[RPBE//r²SCAN+rVV10] H/3C-SiC(001)-2×1, reaction SiHCl(g) + H* → SiH2Cl* (insertion in a surface bond) at a surface Si atom, 1.52 nm² cell (remark: not checked against measurements): adsorption energy of the reactant before it reacts (negative values mean binding) = -0.16 eV, product energy referenced to the separated reactants = -1.50 eV
[PBEsol ΔSCF on r²SCAN+rVV10 geometries] amorphous Al₂O₃ surface with OH at an areal density of 7.2 nm⁻², C atom (bonded to 2 H and 2 C; one of 2 alike) of intact adsorbed BuNH2, coverage 0.90 per nm² (remark: not checked against measurements; one small patch, and a learned potential made the glass; the surface is metastable, as it has a lower form): core-level C 1s binding-energy shift (relative to C bonded to 2 H and 2 C in gaseous BuNH2, a mean over 2 such atoms) = -0.19 eV
[HSE06] non-crystalline Al₂O₃ layer over a non-crystalline InGaZnO₄ underlayer, O atom (bonded to 2 Al at 1.70 to 1.71 Å with an angle of 143°; 2.8 Å from the defect's centre; 2.1 Å into the amorphous Al2O3 from the interface) at an O vacancy with added N (charge 0; spin moment 1 μB; 1.4 Å into the amorphous Al2O3 from the interface) in a stack (remark: one small model of the interface): IAO partial charge on O in the ground state = -0.94 e
[r²SCAN+rVV10] a single Mo adatom on bare GaAs(110) (remark: this method missed its lab check on barriers; the search for paths was incomplete; the adatom is metastable, as it's lower once it enters or rearranges the surface; it may sink or react before it hops; it lies within the top layers, so is no ordinary adatom; the saddle lies beneath the surface; assumes that the spin changes freely along the path; functionals disagree on its spin): ΔE_hop, second easiest direction = 1.258 eV
[BEEF-vdW on rev-vdW-DF2 geometries] pristine RuAl(110), ordered monolayer of the alkyne C20H38 (R-C≡CH → RCC* + ½ H2, R = octadecyl), 3.19 molecules per nm², 2 per cell (remark: not checked against measurements; r2SCAN+rVV10's magnetism here may be an artefact): SAM formation energy per molecule vs the unfunctionalized surface and gas-phase precursor (negative if exothermic) = -2.60 eV, work function of the bare surface = 4.92 eV
[RPBE//r²SCAN+rVV10] alpha-cristobalite SiO₂ (101) surface, single silanol coverage 4.9 /nm², reaction O-Y(MeCp)2* + O3 → O-Y(MeCp)(MeCpO3)* (oxidant's insertion; following O-H* + Y(MeCp)3 → O-Y(MeCp)2* + MeCpH; the grafted Y is bonded to one O and one OH of the surface), 1.63 nm² cell (remark: not checked against measurements; one determinant describes ozone poorly): E_TS − E(separated reactants) = -0.03 eV, activation energy of the reverse reaction = 0.34 eV
[harmonic transition-state theory on RPBE//rev-vdW-DF2] SiCl₃–Cl bond-breaking step SiCl₄* → SiCl₃* + Cl* on Si-terminated CoSi₂(111) with 3.6 CO nm⁻² preadsorbed, 1.12 nm² cell (remark: may be too fast, as any rise to the separated fragments isn't counted; the reactant is unbound in this method, so this means little): lg(k_fwd/s⁻¹) at 200 °C = -5.1, lg(k_fwd/s⁻¹) at 300 °C = -2.0, lg(k_fwd/s⁻¹) at 400 °C = 0.1
[LDA] one monolayer of PbSnTe₂ in the SnS structure type, oriented with Sn,Te above and Pb,Te below, in a form with no polar shift, on the polar form's lattice (remark: not checked against measurements; it has no polar well): energy difference ΔE relative to the polar phase = 0.01 meV per 4-atom cell
[r²SCAN+rVV10] β-Si₃N₄(0001) terminated with 6.0 NH₂ and 6.0 NH groups per nm², reaction N-H* + PO(OMe)3 → N-PO(OMe)2* + MeOH (first ligand exchange), 1.50 nm² cell: TS bond length of the new H-O bond = 1.57 angstrom, TS bond length of the new P-N bond = 1.79 angstrom, TS bond length of the scissile N-H bond = 1.07 angstrom, TS bond length of the scissile P-O bond = 2.19 angstrom, lower limit on ν_i of the TS imaginary mode = 254 cm^-1
[DD-r²SCAN] monoclinic hafnium(IV) oxide (P2₁/c), substitutional Ti impurity at the Hf site next to an O-site vacancy, on the O site with 3 Hf neighbours at a mean 2.08 Å, net spin 2 μB at charge 0 and 1 μB at charge -1, in a metastable form at charge -1: mass-weighted atomic displacement between the relaxed 0 and -1 charge states = 3.11 amu^½ Å, largest atom displacement on changing charge state, 0/-1 = 0.17 angstrom
[PBEsol ΔSCF on r²SCAN+rVV10 geometries] amorphous InGaZnO₄ surface with OH at an areal density of 6.9 nm⁻², surface O atom (bonded to Ga, and to Zr of the adsorbate; 0.6 Å below the adsorbate-free surface's top heavy atom) beside the adsorbed product of the step O-H* + O-Zr(NMe2)3* → (O)2Zr(NMe2)2* + HNMe2 (earlier: Zr(NMe2)4 binds at O-H and loses NMe2 as HNMe2), coverage 0.86 per nm² (remark: its lab check passed, but had no case like this; one small patch, and a learned potential made the glass; the surface is metastable, as it has a lower form; the product may have lower forms): O 1s core-level binding energy (CLBE, from the surface's pre-adsorption vacuum level, aligned to one measured peak) = 534.43 eV, XPS chemical shift of O 1s from the substrate component = -0.21 eV
[r²SCAN with semicore states] amorphous In-Ga-Zn oxide (In:Ga:Zn = 1:3:6), Ga atom (bonded to 4 O at 1.83 to 1.92 Å), defect-free, quenched sample 8 (remark: such values missed their lab check; a learned potential made the glass): C_Q (e²qQ/h) of ⁷¹Ga = 17.2 MHz